DFT results

TaWMoAl in F-43m, #216 was studied in PBE (remark: doubtful: it includes the strain energy of another functional's geometry), where its enthalpy of formation equals 0.07 eV/atom. TiH2 in P42/mnm, #136 was studied in r²SCAN, where its enthalpy of formation equals -0.34 eV/atom. Experiment gives TiH2 (phase not stated) a formation enthalpy of -144.35 kJ/mol, or -0.4987 eV/atom (298 K). In4Sb3As in P-43m was studied in PBE, where its enthalpy of formation equals -0.14 eV/atom. Within r²SCAN, CuPt-type InGaP2 (remark: doubtful: it includes the strain energy of another functional's geometry) is found to have an enthalpy of formation of -0.40 eV/atom. InGaAl2P4 in I-42m was studied in PBEsol, where its enthalpy of formation equals -0.43 eV/atom. LaIrSi3 in I4mm, #107 was studied in MACE-MPA-0 (machine-learned potential), where its enthalpy of formation equals -0.87 eV/atom. Within PBEsol, K4H3Cl in Pm-3m, #221 is found to have an enthalpy of formation of -0.64 eV/atom. Rb4I3F in Pm-3m, #221 was studied in r²SCAN+D3(BJ) (remark: doubtful: it includes the strain energy of another functional's geometry), where its enthalpy of formation equals -2.02 eV/atom. Within PET-OMat-S (machine-learned potential), GaAl2PAs2 in P3m1, #156 is found to have an enthalpy of formation of -0.47 eV/atom. B2 RuAl in Pm-3m, #221 was studied in PBEsol, where its enthalpy of formation equals -0.64 eV/atom. Experimentally, it has a formation enthalpy of -120 kJ/mol. Within SevenNet-0 (machine-learned potential), VW2MoC4 in Pmm2, #25 is found to have an enthalpy of formation of -0.18 eV/atom. SrCd2Ge2 in I4/mmm, #139 was studied in r²SCAN (remark: doubtful: it includes the strain energy of another functional's geometry), where its enthalpy of formation equals -0.36 eV/atom. ZrRuPtSi2 in I-4m2, #119 was studied in WC (remark: doubtful: it includes the strain energy of another functional's geometry), where its enthalpy of formation equals -0.88 eV/atom. Within PET-OMAD-S (machine-learned potential), NaLi3S2 in Pn-3m is found to have an enthalpy of formation of -1.22 eV/atom. Ag2ZnGe in F-43m, #216 was studied in BLYP, where its enthalpy of formation equals 0.20 eV/atom. LaNi2P2 in I4/mmm, #139 was studied in PBEsol, where its enthalpy of formation equals -1.08 eV/atom.